DFT results

Task: estimate the DFT-r2SCAN result for CaZnO2 (Pnma, orthorhombic).
Answer: lattice thermal conductivity in its best direction at 300 K by the Boltzmann equation in r2SCAN 5.31 W/(m K)